| Crystal | Space group | Case | Functional | Remark | Result |
|---|---|---|---|---|---|
| Tl2HgSnSe4 | #121 | - | r²SCAN+rVV10 | - | bulk modulus 31 GPa |
| ordered inverse spinel Zn2SnO4 | #91 | - | r²SCAN | - | net magnetic moment 0.00 μB per atom |
| Sm2Ga2Te | #166 | (0001) surface plane | r²SCAN+rVV10 | - | work function 4.78 eV |
| KNaMnO2 | #12 | temperature: 300, mass of: K, mass: 120.0 | Boltzmann equation in r²SCAN+U, with K's mass set to 120 | without scattering by spins | lattice thermal conductivity along b at 300 K by the Boltzmann equation in r2SCAN+U, with one element's mass changed 1.60 W/(m K); lattice thermal conductivity along c at 300 K by the Boltzmann equation in r2SCAN+U, with one element's mass changed 3.42 W/(m K) |
| ordered MoAs1.5P0.5 | #8 | gap: HSE06 | r²SCAN, with independent particles | - | thickness for an optical density of 3 at 193 nm 35 nm; film's refractive index n at 193 nm 1.73; film's extinction coefficient k at 193 nm 3.00 |
| LiTaTeO6 | #146 | temperature: 300, mass of: Li, mass: 23.0 | Boltzmann equation in the hybrid HSE06, with Li's mass set to 23 | - | mean lattice thermal conductivity at 300 K by the Boltzmann equation in HSE06, with one element's mass changed 7.68 W/(m K); lattice thermal conductivity in its best direction at 300 K by the Boltzmann equation in HSE06, with one element's mass changed 10.25 W/(m K); lattice thermal conductivity in its worst direction at 300 K by the Boltzmann equation in HSE06, with one element's mass changed 6.39 W/(m K); ratio of the best direction's lattice thermal conductivity to the worst's at 300 K by the Boltzmann equation in HSE06, with one element's mass changed 1.60; mean lattice thermal conductivity with one isotope of each element at 300 K by the Boltzmann equation in HSE06, with one element's mass changed 7.73 W/(m K); mean width of the phonons, as a share of their frequency, at 300 K by the Boltzmann equation in HSE06, with one element's mass changed 2.14 % |
| Mg3Te2Se | Cc | - | strained cells' levels (r²SCAN, without spin-orbit coupling) | - | electrons' deformation potential 3.3 eV |
| Cu2GeTe2S | #44 | - | r²SCAN+rVV10 | - | net magnetic moment 0.00 μB per atom |
| MAX-phase Ti2GaN | - | - | r²SCAN+rVV10 | - | shear modulus 124 GPa; Young's modulus 300 GPa |
| Dy3SnC | Pm-3m | (110) surface | r²SCAN | - | work function 2.61 eV |
| HfMoN | #129 | - | r²SCAN, harmonic | - | top of the phonon spectrum by r2SCAN 589 cm⁻¹; lowest phonon among the waves that double the cell (negative if imaginary) by r2SCAN 60 cm⁻¹; ratio of the lowest phonon gap's upper edge to its lower (1 if there is no gap) by r2SCAN 1.35; harmonic heat capacity per volume at 298 K by r2SCAN 2.61 MJ/(m³·K) |
| NpBi3 | #139 | - | r²SCAN | - | largest atomic moment 3.96 μB; magnetisation 0.00 T; size of the spin polarisation at Fermi level 0.00 %; lead of parallel spins over the best other order -22 meV per magnetic atom |
| V2Si | Pnma | - | GGA-PBEsol | - | volume 13.0 Å³ per atom |
| BaGaBi2 | #63 | - | r²SCAN | - | volume 34.9 Å³ per atom |
| Ni3(PO4)(P2O7) | #14 | - | r²SCAN+U | - | formation energy -1.97 eV per atom |
| Ta5Ga3B | #193 | - | r²SCAN | - | net magnetic moment 0.00 μB per atom |